At the PBEsol on HSE06 geometries level, silicon on the gallium site adjacent to a vacancy on the gallium sublattice in zinc-blende GaAs (#216) (0 charge state, S = 1, near-C1 symmetry) (remark: the ground state is unsure) shows a net spin on all the As atoms of 1.67 electrons, a net spin on all the Ga atoms of 0.32 electrons and a net spin on all the Si atoms of 0.01 electrons.